First-principles data

Q: What does r2SCAN+rVV10 give for C₁₈H₂₂MgO₁₄ (space group P1̄)?
A: The formation enthalpy is -0.69 eV atom⁻¹.

Q: What does r²SCAN give for elpasolite K₂NaInF₆?
A: The K0 is 46 GPa.

Q: What does r2SCAN+rVV10 give for C₂H₂F₃KO₄S (space group P2₁/c)?
A: The principal component of the electric field gradient at the potassium site is -1.41 ×10²¹ V/m², the K-site field-gradient asymmetry parameter is 0.73, the K NQCC (absolute value) is 2.06 MHz, the frequency of the uppermost K NQR line is 1.12 MHz, the principal component of the electric field gradient at the sulfur site is 6.30 ×10²¹ V/m² and the S-site field-gradient asymmetry parameter is 0.13.

Task: estimate the r²SCAN result for CaScH₅ (space group C2/c).
Answer: average atomic basin volume of calcium from Bader analysis 13.1 Å^3, average atomic basin volume of scandium from Bader analysis 10.0 Å^3 and average atomic basin volume of hydrogen from Bader analysis 9.4 Å^3